O_i in a-Ga-Zn-O (Ga:Zn = 2:1), at a site where it rests at charge 0 as a peroxide ion, with O bonded to Ga at 1.95 Å, Zn at 2.03 Å, Ga at 2.03 Å, and O bonded to Ga at 1.99 Å, Zn at 2.22 Å | HSE06 (relaxed in HSE06) (remark: a learned potential made the glass; not checked against measurements, and a related check on crystals missed; the RPA puts such levels lower in energy; one site in one model; includes a lasting rearrangement of the glass) | transition level (2−/0) below Ec 1.80 eV
O_i in a-In-Ga-Zn-O (In:Ga:Zn = 2:1:2), where the defect of charge 0 is a peroxide species, first O coordinated to Ga at 1.88 Å and In at 2.24 Å, second to In at 2.19 and 2.24 Å | HSE06 (relaxed in HSE06) (remark: a learned potential made the glass; not checked against measurements, and a related check on crystals missed; one site in one model; includes a lasting rearrangement of the glass; a lower form of another sort isn't counted) | acceptor level (−/0) below Ec 0.36 eV | double acceptor level (2−/−) below Ec 1.34 eV | acceptor level (−/0) above Ev 1.94 eV | double acceptor level (2−/−) above Ev 0.96 eV